DFT results

When a (011) slab of orthorhombic potassium metazirconate (space group Pnma) is calculated with DFT-r2SCAN, the ionization energy is 3.8 eV.
We ran r²SCAN+rVV10 on cubic Li2AcIn (space group Fm-3m) and found that its density is 6.05 g/cm³, its energy above competing phases is -19 meV/atom, its cohesive energy is 2.77 eV/atom and its states at Fermi level is 0.22 per eV per atom.
When orthorhombic HfZr2Ni (space group Cmcm) is calculated with DFT-r2SCAN, the calculated band gap is 0.0 eV.
We ran DFT-r2SCAN on a (100) slab of monoclinic Ca2ZnSi (space group P2_1/m) and found that its ionization energy is 2.8 eV.
We ran DFT-r2SCAN on MnRhBi3 (space group Cmmm) and found that its volume is 26 Å³/atom.
We ran r²SCAN+rVV10 on KI (space group Fm-3m) and found that its density is 3.21 g/cm³ and its cohesive energy is 2.88 eV/atom. In the lab, it shows a density of 3.12 g/cm³ (293 to 298 K) and a cohesive energy of 2.7 eV per atom.
When hexagonal MnOs (space group P-6m2) is calculated with DFT-r2SCAN, the lead of the lowest order, collinear or not, over parallel spins is 283 meV per magnetic atom.
We ran DFT-r2SCAN on a (001) slab of orthorhombic YMgCo2Ni2 (space group Imm2) and found that its surface energy is 1.8 J/m2.
When Sc3Co2 (space group R-3) is calculated with DFT-r2SCAN, the energy of formation is -0.1 eV/atom.
We ran AFQMC on cohesion (against r²SCAN+rVV10) on gallium monoarsenide and found that its correction by AFQMC to the cohesive energy is -0.10 eV per atom.
When rhombohedral Rb2Ba(CO3)2 (space group R-3m) is calculated with DFT-r2SCAN, the volume is 17 Å³/atom.
When a (114) slab of tetragonal Mn3Co4Al (space group I4/mmm) is calculated with DFT-r2SCAN, the surface energy is 2.4 J/m2.
We ran r²SCAN+rVV10 on the (001) surface of NdRuBr (space group C2/m) and found that its surface energy is 0.1 J/m2.
When a (013) slab of orthorhombic Ba3AlF9 (space group Pnma) is calculated with DFT-r2SCAN, the surface energy is 0.6 J/m2.
We ran DFT-r2SCAN on monoclinic Ti2V2C3 (space group C2/m) and found that its calculated band gap is 0.0 eV.
When the (210) surface of NaB3H8 (space group Pmn21) is calculated with r²SCAN+rVV10, the surface energy is 0.2 J/m2.
We ran DFT-HSE06 on CuRuO4 (space group Cmmm) and found that its calculated band gap is 1.3 eV.
When orthorhombic Na2PtSe2 (space group Cmc2_1) is calculated with HSE06+D3, the calculated least direct gap is 2.47 eV, the density is 6.38 g/cm³ and the energy above competing phases is -47 meV/atom.
When orthorhombic Ni3Rh13 (space group Amm2) is calculated with DFT-r2SCAN, the density is 11.84 g/cm³, the energy above competing phases is 33 meV/atom, the cohesive energy is 5.26 eV/atom and the states at Fermi level is 1.20 per eV per atom.
We ran DFT-r2SCAN on Tl-1201 (TlSr2CuO5) and found that its volume is 14 Å³/atom.
We ran r²SCAN+rVV10 on cubic LaPdBi (space group F-43m) and found that its volume is 27 Å³/atom.
We ran a photovoltaic cell's simulation (drift-diffusion, with HSE06's gap and AMSET on r²SCAN's bands) on tetragonal Ga4SnSb2Te (space group I-42m) and found that its cell efficiency in sunlight is 0.9 %, its fill factor in sunlight is 34 %, its short-circuit current per watt in sunlight is 425 mA/W and its open-circuit voltage in sunlight is 0.06 V.
We ran diffusion Monte Carlo on cohesion (with LDA's fixed nodes, against r²SCAN+rVV10) on monoclinic NaAsTe2 (space group C2) and found that its correction by diffusion Monte Carlo to the cohesive energy is -0.13 eV per atom.
When orthorhombic Co2CuGe2 (space group Pmma) is calculated with r²SCAN+DMFT at 600 K with a fixed double counting, paramagnetic, the paramagnet's gap by DMFT is 0.0 eV, the mass enhancement by DMFT is 1.37, the electronic heat capacity coefficient γ by DMFT, per formula unit is 10.6 mJ/(mol K²), the largest instantaneous local moment along one axis by DMFT is 1.37 μB and the paramagnet's largest lasting local moment along one axis by DMFT is 0.21 μB.